Calculated properties

With DFT (PBE), we obtain for the (11-20) surface of Y2CSe (R-3m) (7.4 Å film) an EA of 2.53 eV. When MoS2 (P63/mmc) is measured, the electron affinity is 4 eV. With DFT (LDA), we obtain for a 2D sheet of rhombohedral MoS₂ (1 layer) an EA of 4.36 eV.